tetragonal Mg2HfO4 (space group I41/amd), neutral oxygen vacancy, supercell of 28 atoms | DFT-PBEsol | computed widest DOS gap near the Fermi level E_F: 2.315 eV | computed HOMO-LUMO gap: 1.716 eV